Calculated properties

Calculations on a substitutional boron impurity at the nitrogen site in alpha-silicon nitride (site 2a at 0 0 0.29) with r2SCAN with HSE06 band edges yield a luminescence band width at 300 K for capture of a hole by the defect with charge -1 of 0.71 eV.
With r²SCAN, we obtain for La$_{2}$IrO$_{5}$ (121) (I4/m, tetragonal) (terminated by O over O and LaIrO) a surface energy per unit area of 0.7 J/m2.
Calculations on Sn$_{6}$SiO$_{8}$ (10$\bar{1}$0) (P6$_{3}$mc, hexagonal) (terminated by Sn over O, from the bulk band edges) with HSE yield a valence band maximum below the vacuum level of 5.7 eV.
Calculations on Y$_{6}$ZrO$_{12}$ (21$\bar{3}$1) (R$\bar{3}$, rhombohedral) (terminated by 3 O over O) with r²SCAN yield a surface energy per unit area of 0.9 J/m2.